Computed values

- HgBa₂CuO₄ (space group P4/mmm, #123), Ag_Cu defect, site fraction 1/4: DFT-r2SCAN density of states N(E) averaged over approximately EF ± 0.4 eV 0.091 states/eV per atom